HSE06 predicts that K3ScH2F4 [C2/m] has a ⟨d_NN⟩ for F of 2.010 angstrom and a ⟨d_NN⟩ for H of 2.033 angstrom. r²SCAN predicts that N substituting for O (5-fold site) in SrTiO3 [Imma] (16.7% N) has a unit cell dimension a of 5.542 angstrom, a lattice parameter b of 7.925 angstrom, a cell parameter along the c axis of 5.554 angstrom, an avg. dopant–NN distance (2 neighbors) of 2.001 angstrom and a lattice volume change on a per-atom basis of 2.329 %. GGA-PBEsol gives an yttrium atom occupying a lanthanum lattice site (YLa) (site 3 of 4) in La9InAl2 [P4/mmm] (substituted fraction x = 1/18) a density of states within about 0.4 eV of the Fermi energy of 1.179 states/eV per atom. SevenNet-0 (machine-learned potential) gives Fe4CoNi15 [P4/mmm] a c44 of 81.38 GPa and a Poisson's ratio (Voigt–Reuss–Hill average) of 0.354.